Crystal  Symmetry  System  Theory  Remark  Result
cubic In2O3  -  Si_In defect, In position of site symmetry S6, defect charge +1, defect density 1E20/cm³, electron-phonon scattering not included  HSE06 (partly with r2SCAN force constants) + T-matrix and Boltzmann transport  the same calculation in r2SCAN missed its lab check on dopants that give free carriers; the defect's scattering is probably a little low  mean defect scattering rate of 0.5 THz phonons 0.014 ns⁻¹; mean defect scattering rate of 1 THz phonons 0.24 ns⁻¹; mean defect scattering rate of 1.5 THz phonons 1.3 ns⁻¹; mean defect scattering rate of 2 THz phonons 4.4 ns⁻¹; mean defect scattering rate of 3 THz phonons 33 ns⁻¹; mean defect scattering rate of 4 THz phonons 59 ns⁻¹
cubic BP  -  N_P defect, with 1 × 10²⁰ cm⁻³ of charge-neutral defects  HSE06 (partly with r2SCAN force constants) + T-matrix and Boltzmann transport  the same calculation in r2SCAN missed its lab check  mean defect scattering rate of 1.5 THz phonons 0.011 ns⁻¹; mean defect scattering rate of 2 THz phonons 0.035 ns⁻¹; mean defect scattering rate of 3 THz phonons 0.18 ns⁻¹; mean defect scattering rate of 4 THz phonons 0.56 ns⁻¹; mean defect scattering rate of 6 THz phonons 4.0 ns⁻¹; mean defect scattering rate of 8 THz phonons 24 ns⁻¹
wurtzite BeO  P63mc  interstitial Li, charge +1, no free-carrier scattering, 1e20 defects/cm³  HSE06 (partly with r2SCAN force constants) + T-matrix and Boltzmann transport  the same calculation in r2SCAN missed its lab check on dopants that give free carriers; the defect's scattering is probably a little low  mean defect scattering rate of 3 THz phonons 0.10 ns⁻¹; mean defect scattering rate of 4 THz phonons 0.36 ns⁻¹; mean defect scattering rate of 6 THz phonons 2.0 ns⁻¹; mean defect scattering rate of 8 THz phonons 7.0 ns⁻¹; mean defect scattering rate of 12 THz phonons 64 ns⁻¹; mean defect scattering rate of 16 THz phonons 96 ns⁻¹
β-Ga2O3  -  Fe_Ga defect, Ga_oct site, q = 0, total spin moment 5 μB per defect, 1×10²⁰ defects cm⁻³  r2SCAN + T-matrix and Boltzmann transport  this method missed its lab check; leaves out scattering by the defect's spin or reorientation; the change in the bonds probably reaches beyond the atoms calculated; the longest shear waves are probably too slow  mean defect scattering rate of 1 THz phonons 0.012 ns⁻¹
3C-SiC  F-43m  Gd on C's site, charge +3, Gd relaxed off the site, no free-carrier scattering, 1e20 defects/cm³  r2SCAN + T-matrix and Boltzmann transport  this method missed its lab check on dopants that give free carriers; the defect's scattering is probably a little low  mean defect scattering rate of 2 THz phonons 13 ns⁻¹; mean defect scattering rate of 3 THz phonons 110 ns⁻¹; mean defect scattering rate of 4 THz phonons 300 ns⁻¹; mean defect scattering rate of 6 THz phonons 92 ns⁻¹; mean defect scattering rate of 8 THz phonons 210 ns⁻¹; mean defect scattering rate of 12 THz phonons 180 ns⁻¹
indium phosphide InP  -  Bi_In defect, with 1 × 10²⁰ cm⁻³ of charge-neutral defects  PBEsol (partly with r2SCAN force constants) + T-matrix and Boltzmann transport  the same calculation in r2SCAN missed its lab check; from a small supercell, whose images affect the defect strongly  mean defect scattering rate of 0.5 THz phonons 0.36 ns⁻¹; mean defect scattering rate of 1 THz phonons 14 ns⁻¹; mean defect scattering rate of 1.5 THz phonons 130 ns⁻¹; mean defect scattering rate of 2 THz phonons 42 ns⁻¹; mean defect scattering rate of 3 THz phonons 4.9 ns⁻¹
zincblende BAs  -  Mg_B defect, 1E20 defects/cc, defect charge -1, free-carrier scattering off  HSE06 (partly with r2SCAN force constants) + T-matrix and Boltzmann transport  the same calculation in r2SCAN missed its lab check on dopants that give free carriers  mean defect scattering rate of 1.5 THz phonons 0.66 ns⁻¹; mean defect scattering rate of 2 THz phonons 2.6 ns⁻¹; mean defect scattering rate of 3 THz phonons 120 ns⁻¹; mean defect scattering rate of 4 THz phonons 110 ns⁻¹; mean defect scattering rate of 6 THz phonons 83 ns⁻¹; mean defect scattering rate of 8 THz phonons 60 ns⁻¹
alpha-Al2O3  R-3c  Sb on Al's site, charge +2, no free-carrier scattering, 1e20 defects/cm³  r2SCAN + T-matrix and Boltzmann transport  this method missed its lab check on dopants that give free carriers; the defect's scattering is probably a little low  mean defect scattering rate of 2 THz phonons 1.3 ns⁻¹; mean defect scattering rate of 3 THz phonons 9.7 ns⁻¹; mean defect scattering rate of 4 THz phonons 64 ns⁻¹; mean defect scattering rate of 6 THz phonons 220 ns⁻¹; mean defect scattering rate of 8 THz phonons 130 ns⁻¹; mean defect scattering rate of 12 THz phonons 160 ns⁻¹
aluminum nitride AlN  -  C_Al defect, defect charge -1, C in a relaxed off-site position, scattering by free carriers excluded, 1e20 defects per cm³  r2SCAN + T-matrix and Boltzmann transport  this method missed its lab check on dopants that give free carriers; the defect's scattering is probably a little low  mean defect scattering rate of 2 THz phonons 0.38 ns⁻¹; mean defect scattering rate of 3 THz phonons 2.1 ns⁻¹; mean defect scattering rate of 4 THz phonons 7.7 ns⁻¹; mean defect scattering rate of 6 THz phonons 95 ns⁻¹; mean defect scattering rate of 8 THz phonons 130 ns⁻¹; mean defect scattering rate of 12 THz phonons 140 ns⁻¹
zincblende Ge0.5Si0.5  -  Al_i defect, ordered approximant, net defect charge +1 e, 1×10²⁶ defects/m³, e-ph scattering omitted  HSE06 (partly with r2SCAN force constants) + T-matrix and Boltzmann transport  the same calculation in r2SCAN missed its lab check on dopants that give free carriers; from a small supercell, whose images affect the defect strongly; the real, disordered material conducts heat much less well  mean defect scattering rate of 0.5 THz phonons 0.0069 ns⁻¹; mean defect scattering rate of 1 THz phonons 0.12 ns⁻¹; mean defect scattering rate of 1.5 THz phonons 0.85 ns⁻¹; mean defect scattering rate of 2 THz phonons 5.9 ns⁻¹; mean defect scattering rate of 3 THz phonons 50 ns⁻¹; mean defect scattering rate of 4 THz phonons 50 ns⁻¹
magnesium oxide MgO  -  Ti_Mg defect, 1E20 defects/cc, defect charge +2, free-carrier scattering off  PBEsol (partly with r2SCAN force constants) + T-matrix and Boltzmann transport  the same calculation in r2SCAN missed its lab check on dopants that give free carriers; the defect's scattering is probably a little low  mean defect scattering rate of 2 THz phonons 0.20 ns⁻¹; mean defect scattering rate of 3 THz phonons 1.0 ns⁻¹; mean defect scattering rate of 4 THz phonons 4.3 ns⁻¹; mean defect scattering rate of 6 THz phonons 110 ns⁻¹; mean defect scattering rate of 8 THz phonons 110 ns⁻¹; mean defect scattering rate of 12 THz phonons 170 ns⁻¹
gallium nitride GaN  -  K_Ga defect, 1E20 defects/cc, defect charge -2, free-carrier scattering off  HSE06 (partly with r2SCAN force constants) + T-matrix and Boltzmann transport  the same calculation in r2SCAN missed its lab check on dopants that give free carriers; the defect's scattering is probably a little low  mean defect scattering rate of 1 THz phonons 0.30 ns⁻¹; mean defect scattering rate of 1.5 THz phonons 1.6 ns⁻¹; mean defect scattering rate of 2 THz phonons 6.5 ns⁻¹; mean defect scattering rate of 3 THz phonons 150 ns⁻¹; mean defect scattering rate of 4 THz phonons 99 ns⁻¹; mean defect scattering rate of 6 THz phonons 59 ns⁻¹
wurtzite ZnO  P63mc  Bi on Zn's site, charge +1, no free-carrier scattering, 1e20 defects/cm³  HSE06 (partly with r2SCAN force constants) + T-matrix and Boltzmann transport  the same calculation in r2SCAN missed its lab check on dopants that give free carriers; the defect's scattering is probably a little low; the longest shear waves are probably too slow  mean defect scattering rate of 0.5 THz phonons 0.58 ns⁻¹; mean defect scattering rate of 1 THz phonons 23 ns⁻¹
zinc-blende AlAs  F-43m  Zn on Al's site, charge -1, no free-carrier scattering, 1e20 defects/cm³  PBEsol (partly with r2SCAN force constants) + T-matrix and Boltzmann transport  the same calculation in r2SCAN missed its lab check on dopants that give free carriers; the defect's scattering is probably a little low  mean defect scattering rate of 0.5 THz phonons 0.0076 ns⁻¹; mean defect scattering rate of 1 THz phonons 0.19 ns⁻¹; mean defect scattering rate of 1.5 THz phonons 2.7 ns⁻¹; mean defect scattering rate of 2 THz phonons 54 ns⁻¹; mean defect scattering rate of 3 THz phonons 33 ns⁻¹; mean defect scattering rate of 4 THz phonons 31 ns⁻¹
beta-Si3N4  P63/m  interstitial H, charge -1, no free-carrier scattering, 1e20 defects/cm³  PBEsol (partly with r2SCAN force constants) + T-matrix and Boltzmann transport  the same calculation in r2SCAN missed its lab check on dopants that give free carriers; the defect's scattering is probably a little low; this method makes the pure crystal's conductivity far too high  mean defect scattering rate of 2 THz phonons 0.45 ns⁻¹; mean defect scattering rate of 3 THz phonons 3.6 ns⁻¹; mean defect scattering rate of 4 THz phonons 5.7 ns⁻¹; mean defect scattering rate of 6 THz phonons 40 ns⁻¹; mean defect scattering rate of 8 THz phonons 75 ns⁻¹; mean defect scattering rate of 12 THz phonons 76 ns⁻¹
gallium arsenide GaAs  -  Cu_Ga defect, 1E20 defects/cc, defect charge -2, free-carrier scattering off  r2SCAN + T-matrix and Boltzmann transport  this method missed its lab check on dopants that give free carriers; the defect's scattering is probably a little low; the change in the bonds probably reaches beyond the atoms calculated  mean defect scattering rate of 0.5 THz phonons 0.0090 ns⁻¹; mean defect scattering rate of 1 THz phonons 0.18 ns⁻¹; mean defect scattering rate of 1.5 THz phonons 1.6 ns⁻¹; mean defect scattering rate of 2 THz phonons 8.8 ns⁻¹; mean defect scattering rate of 3 THz phonons 25 ns⁻¹; mean defect scattering rate of 4 THz phonons 1.3 ns⁻¹
zincblende AlP  -  H_P defect, defect charge +2, H in a relaxed off-site position, scattering by free carriers excluded, 1e20 defects per cm³  HSE06 (partly with r2SCAN force constants) + T-matrix and Boltzmann transport  the same calculation in r2SCAN missed its lab check on dopants that give free carriers; the defect's scattering is probably a little low  mean defect scattering rate of 1 THz phonons 0.52 ns⁻¹; mean defect scattering rate of 1.5 THz phonons 3.0 ns⁻¹; mean defect scattering rate of 2 THz phonons 12 ns⁻¹; mean defect scattering rate of 3 THz phonons 120 ns⁻¹; mean defect scattering rate of 4 THz phonons 140 ns⁻¹; mean defect scattering rate of 6 THz phonons 110 ns⁻¹
monoclinic HfO2  -  Zr_Hf defect, with 1 × 10²⁰ cm⁻³ of charge-neutral defects  HSE06 (partly with r2SCAN force constants) + T-matrix and Boltzmann transport  the same calculation in r2SCAN missed its lab check; the host's anharmonic force constants fit less well than usual  mean defect scattering rate of 1.5 THz phonons 0.26 ns⁻¹; mean defect scattering rate of 2 THz phonons 0.86 ns⁻¹; mean defect scattering rate of 3 THz phonons 5.9 ns⁻¹; mean defect scattering rate of 4 THz phonons 23 ns⁻¹; mean defect scattering rate of 6 THz phonons 36 ns⁻¹; mean defect scattering rate of 8 THz phonons 49 ns⁻¹
Ge  -  B_i defect, 1E20 defects/cc, defect charge +1, free-carrier scattering off  HSE06 (partly with r2SCAN force constants) + T-matrix and Boltzmann transport  the same calculation in r2SCAN missed its lab check on dopants that give free carriers; from a small supercell, whose images affect the defect strongly  mean defect scattering rate of 0.5 THz phonons 0.0050 ns⁻¹; mean defect scattering rate of 1 THz phonons 0.13 ns⁻¹; mean defect scattering rate of 1.5 THz phonons 1.5 ns⁻¹; mean defect scattering rate of 2 THz phonons 36 ns⁻¹; mean defect scattering rate of 3 THz phonons 100 ns⁻¹; mean defect scattering rate of 4 THz phonons 87 ns⁻¹
zinc indium gallium oxide ZnInGaO4  No. 160  Sc_In defect, ordered host, 1×10²⁰ defects per cm³ in charge state 0  r2SCAN + T-matrix and Boltzmann transport  this method missed its lab check; the real, disordered material conducts heat much less well  mean defect scattering rate of 0.5 THz phonons 0.0059 ns⁻¹; mean defect scattering rate of 1 THz phonons 0.091 ns⁻¹; mean defect scattering rate of 1.5 THz phonons 0.50 ns⁻¹; mean defect scattering rate of 2 THz phonons 1.3 ns⁻¹; mean defect scattering rate of 3 THz phonons 21 ns⁻¹; mean defect scattering rate of 4 THz phonons 16 ns⁻¹
gallium phosphide GaP  -  Na_Ga defect, 1E20 defects/cc, defect charge -2, free-carrier scattering off  r2SCAN + T-matrix and Boltzmann transport  this method missed its lab check on dopants that give free carriers; the defect's scattering is probably a little low  mean defect scattering rate of 0.5 THz phonons 0.054 ns⁻¹; mean defect scattering rate of 1 THz phonons 1.0 ns⁻¹; mean defect scattering rate of 1.5 THz phonons 8.7 ns⁻¹; mean defect scattering rate of 2 THz phonons 120 ns⁻¹; mean defect scattering rate of 3 THz phonons 87 ns⁻¹
diamond cubic Si  Fd-3m  Co on Si's site, charge -1, no free-carrier scattering, 1e20 defects/cm³  r2SCAN + T-matrix and Boltzmann transport  this method missed its lab check on dopants that give free carriers; rough, as its electronic state depends on the k-points; its structure depends on the supercell's size  mean defect scattering rate of 1 THz phonons 1.3 ns⁻¹; mean defect scattering rate of 1.5 THz phonons 11 ns⁻¹; mean defect scattering rate of 2 THz phonons 95 ns⁻¹; mean defect scattering rate of 3 THz phonons 180 ns⁻¹; mean defect scattering rate of 4 THz phonons 150 ns⁻¹; mean defect scattering rate of 6 THz phonons 100 ns⁻¹
C  Fd-3m  Sc on C's site, charge +1, no free-carrier scattering, 1e20 defects/cm³  HSE06 (partly with r2SCAN force constants) + T-matrix and Boltzmann transport  the same calculation in r2SCAN missed its lab check on dopants that give free carriers; rough, as its electronic state depends on the k-points  mean defect scattering rate of 4 THz phonons 93 ns⁻¹; mean defect scattering rate of 6 THz phonons 13 ns⁻¹; mean defect scattering rate of 8 THz phonons 180 ns⁻¹; mean defect scattering rate of 12 THz phonons 130 ns⁻¹; mean defect scattering rate of 16 THz phonons 170 ns⁻¹; mean defect scattering rate of 24 THz phonons 150 ns⁻¹
BN  F-43m  Cu on B's site, charge -2, no free-carrier scattering, 1e20 defects/cm³  HSE06 (partly with r2SCAN force constants) + T-matrix and Boltzmann transport  the same calculation in r2SCAN missed its lab check on dopants that give free carriers; the defect's scattering is probably a little low; from a small supercell, whose images affect the defect strongly  mean defect scattering rate of 3 THz phonons 0.73 ns⁻¹; mean defect scattering rate of 4 THz phonons 3.8 ns⁻¹; mean defect scattering rate of 6 THz phonons 370 ns⁻¹; mean defect scattering rate of 8 THz phonons 120 ns⁻¹; mean defect scattering rate of 12 THz phonons 61 ns⁻¹; mean defect scattering rate of 16 THz phonons 130 ns⁻¹